Q: What does r2SCAN+rVV10//rev-vdW-DF2 give for the reaction CH3C(CH2)C(CH3)CH3* → dmbd* + H* on Al-terminated RuAl(100) (dmbd: 2,3-dimethylbutadiene) (remark: not checked against measurements)?
A: The reaction energy with each species adsorbed separately is 0.15 eV.

Task: estimate the HSE06 (partly with r2SCAN force constants) + T-matrix and Boltzmann transport result for $\mathrm{Na_{Ga}}$ in ZnInGaO$_4$ (R3m) (orientationally averaged, ordered configuration, 1×10²⁰ cm⁻³ defects in the -2 charge state, without scattering by free carriers) (remark: the same calculation in r2SCAN missed its lab check on dopants that give free carriers; the defect's scattering is probably a little low; the real, disordered material conducts heat much less well).
Answer: lattice thermal conductivity at room temperature with defect scattering from force-constant changes only 21.1 W/m·K